crystal; system; method; remark; IR band intensity per simulation cell (sum over both field directions parallel to the surface) [km/mol]
α-cristobalite SiO2(101) surface with 4.9 single silanol groups per nm²; band of the symmetric Ir-C stretch of CH bonded to two C and Ir (one mode per cell) at the reacting site after the step O-H* + Ir(MeCp)(chd) → O-Ir(chd)* + MeCpH (chd = 1,3-cyclohexadiene), 1.6 nm² cell; GGA-PBEsol; "not checked against measurements; the product may have lower forms; rough, from few k-points"; 9.7